Computed values

Formula	Symmetry	Functional	Energy of mixing from In3GaSe4 and In3GaTe4 in the R3m structure [meV/atom]
In3GaTe3Se	Pm, #6	HSE06+D3	18.25